{"formula": "Os3B", "sg": "R-3c, #167", "xc": "DFT (r2SCAN)", "E_form [eV/atom]": 0.38}
{"formula": "MgBe3Te4", "sg": "I-42m, #121", "xc": "DFT (r2SCAN)", "E_form [eV/atom]": -0.56}
{"formula": "Sc4BeB3O2", "sg": "P-6m2, #187", "xc": "DFT (r2SCAN)", "E_form [eV/atom]": -1.68}
{"formula": "barium diselenide (BaSe2)", "sg": "P3121, #152", "xc": "r2SCAN+rVV10", "E_form [eV/atom]": -1.58}